Computed values

Crystal; Case; Functional; Remark; Result
gaseous As(OEt)3; name: triethoxyarsine; binary-encounter-Bethe (BEB) theory on G0W0 levels//ωB97X-D3(BJ); this method missed its lab check; peak total electron-impact ionization cross section 26.5 Å²
gaseous Ir(dmae)2; name: bis(2-dimethylaminoethoxo)iridium; binary-encounter-Bethe (BEB) theory on G0W0 levels//ωB97X-D3(BJ); not checked against measurements; "peak total electron-impact ionization cross section 42.8 Å²; electron energy at the peak of the ionization cross section 73 eV"
gaseous RhMe3; name: trimethylrhodium; binary-encounter-Bethe (BEB) theory on G0W0 levels//ωB97X-D3(BJ); not checked against measurements; "peak total electron-impact ionization cross section 18.1 Å²; electron energy at the peak of the ionization cross section 70 eV"
gaseous SnF(OH)2; name: fluorodihydroxotin; binary-encounter-Bethe (BEB) theory on Hartree-Fock orbitals with an ωB97M-V threshold; this method missed its lab check; peak total electron-impact ionization cross section 7.46 Å²
gaseous GeOCl2; name: dichlorooxogermanium; binary-encounter-Bethe (BEB) theory on G0W0 levels//ωB97X-D3(BJ); this method missed its lab check; peak total electron-impact ionization cross section 10.9 Å²
gaseous AlMe(hfac); name: (hexafluoroacetylacetonato)(methyl)aluminium; binary-encounter-Bethe (BEB) theory on Hartree-Fock orbitals with an ωB97M-V threshold; this method missed its lab check; peak total electron-impact ionization cross section 20.0 Å²
gaseous SiMe(CF3); name: methyl(trifluoromethyl)silicon; binary-encounter-Bethe (BEB) theory on G0W0 levels//ωB97X-D3(BJ); this method missed its lab check; peak total electron-impact ionization cross section 11.2 Å²
gaseous In(C5Me5)Me2; name: dimethyl(pentamethylcyclopentadienyl)indium; binary-encounter-Bethe (BEB) theory on G0W0 levels//ωB97X-D3(BJ); this method missed its lab check; peak total electron-impact ionization cross section 39.4 Å²
gaseous GaI3; name: gallium triiodide; binary-encounter-Bethe (BEB) theory on G0W0 levels//ωB97X-D3(BJ); this method missed its lab check; peak total electron-impact ionization cross section 19.1 Å²
gaseous WO(OMe)2; name: dimethoxooxotungsten; binary-encounter-Bethe (BEB) theory on G0W0 levels//ωB97X-D3(BJ); not checked against measurements; "peak total electron-impact ionization cross section 16.6 Å²; electron energy at the peak of the ionization cross section 80 eV"
gaseous AlHI2; name: hydridodiiodoaluminium; binary-encounter-Bethe (BEB) theory on G0W0 levels//ωB97X-D3(BJ); this method missed its lab check; peak total electron-impact ionization cross section 14.5 Å²
gaseous W(CO)5(SMe2); name: pentacarbonyl(dimethyl sulfide)tungsten; binary-encounter-Bethe (BEB) theory on Hartree-Fock orbitals with an ωB97M-V threshold; not checked against measurements; "peak total electron-impact ionization cross section 27.0 Å²; electron energy at the peak of the ionization cross section 82 eV"
gaseous S2F10; name: disulfur decafluoride; binary-encounter-Bethe (BEB) theory on G0W0 levels//ωB97X-D3(BJ); this method missed its lab check; peak total electron-impact ionization cross section 16.3 Å²
gaseous In(CH2tBu)Cl2; name: dichloro(neopentyl)indium; binary-encounter-Bethe (BEB) theory on Hartree-Fock orbitals with an ωB97M-V threshold; this method missed its lab check; peak total electron-impact ionization cross section 22.3 Å²
gaseous TiCl(NH2); name: amidochlorotitanium; binary-encounter-Bethe (BEB) theory on G0W0 levels//ωB97X-D3(BJ); not checked against measurements; "peak total electron-impact ionization cross section 10.9 Å²; electron energy at the peak of the ionization cross section 70 eV"
gaseous In(OAc)3; name: tris(acetato)indium; binary-encounter-Bethe (BEB) theory on Hartree-Fock orbitals with an ωB97M-V threshold; this method missed its lab check; peak total electron-impact ionization cross section 23.3 Å²
gaseous InH2(NH2); name: amidodihydridoindium; binary-encounter-Bethe (BEB) theory on Hartree-Fock orbitals with an ωB97M-V threshold; this method missed its lab check; peak total electron-impact ionization cross section 7.61 Å²
gaseous GaMe2(iPr-amd); name: (N,N'-diisopropylacetamidinato)dimethylgallium; binary-encounter-Bethe (BEB) theory on G0W0 levels//ωB97X-D3(BJ); this method missed its lab check; peak total electron-impact ionization cross section 37.0 Å²
gaseous MnMe2; name: dimethylmanganese; binary-encounter-Bethe (BEB) theory on G0W0 levels//ωB97X-D3(BJ); not checked against measurements; "peak total electron-impact ionization cross section 10.6 Å²; electron energy at the peak of the ionization cross section 75 eV"
gaseous SnF2Cl; name: chlorodifluorotin; binary-encounter-Bethe (BEB) theory on G0W0 levels//ωB97X-D3(BJ); this method missed its lab check; peak total electron-impact ionization cross section 8.84 Å²
gaseous ZrCl3(dmae); name: trichloro(2-dimethylaminoethoxo)zirconium; binary-encounter-Bethe (BEB) theory on G0W0 levels//ωB97X-D3(BJ); not checked against measurements; "peak total electron-impact ionization cross section 29.5 Å²; electron energy at the peak of the ionization cross section 74 eV"
gaseous Si(tBu)Cl2; name: (tert-butyl)dichlorosilicon; binary-encounter-Bethe (BEB) theory on G0W0 levels//ωB97X-D3(BJ); this method missed its lab check; peak total electron-impact ionization cross section 21.7 Å²
gaseous ICN; name: cyanogen iodide; binary-encounter-Bethe (BEB) theory on Hartree-Fock orbitals with an ωB97M-V threshold; this method missed its lab check; peak total electron-impact ionization cross section 7.55 Å²
gaseous MgF(NH2); name: amidofluoromagnesium; binary-encounter-Bethe (BEB) theory on G0W0 levels//ωB97X-D3(BJ); this method missed its lab check; peak total electron-impact ionization cross section 6.65 Å²
gaseous SiMe3(CH2Ph); name: (benzyl)trimethylsilane; binary-encounter-Bethe (BEB) theory on G0W0 levels//ωB97X-D3(BJ); this method missed its lab check; peak total electron-impact ionization cross section 30.5 Å²
gaseous ScH3; name: scandium trihydride; binary-encounter-Bethe (BEB) theory on G0W0 levels//ωB97X-D3(BJ); not checked against measurements; "peak total electron-impact ionization cross section 5.87 Å²; electron energy at the peak of the ionization cross section 58 eV"
gaseous Rh(EtCp)(C2H4); name: (ethylcyclopentadienyl)(ethylene)rhodium; binary-encounter-Bethe (BEB) theory on G0W0 levels//ωB97X-D3(BJ); not checked against measurements; "peak total electron-impact ionization cross section 32.0 Å²; electron energy at the peak of the ionization cross section 71 eV"
gaseous TiF(OH); name: fluoro(hydroxo)titanium; binary-encounter-Bethe (BEB) theory on G0W0 levels//ωB97X-D3(BJ); not checked against measurements; "peak total electron-impact ionization cross section 7.44 Å²; electron energy at the peak of the ionization cross section 92 eV"
gaseous MgCl(NH2); name: amidochloromagnesium; binary-encounter-Bethe (BEB) theory on G0W0 levels//ωB97X-D3(BJ); this method missed its lab check; peak total electron-impact ionization cross section 9.25 Å²
gaseous InMe(OAc); name: (acetato)(methyl)indium; binary-encounter-Bethe (BEB) theory on Hartree-Fock orbitals with an ωB97M-V threshold; this method missed its lab check; peak total electron-impact ionization cross section 13.6 Å²
gaseous InF3(C2H4); name: (ethylene)trifluoroindium; binary-encounter-Bethe (BEB) theory on G0W0 levels//ωB97X-D3(BJ); this method missed its lab check; peak total electron-impact ionization cross section 12.4 Å²
gaseous CoH(cod); name: (1,5-cyclooctadiene)hydridocobalt; binary-encounter-Bethe (BEB) theory on G0W0 levels//ωB97X-D3(BJ); "not checked against measurements; a ground state's spin is unsure"; "peak total electron-impact ionization cross section 25.6 Å²; electron energy at the peak of the ionization cross section 79 eV"